First-principles data

Pb<sub>3</sub>HfTi<sub>2</sub>O<sub>9</sub> [P-3m1, No. 164] (-1% biaxial strain in the (10-10) plane) was studied in DFT-PBE, where its volume equals 13.1 Å³ per atom.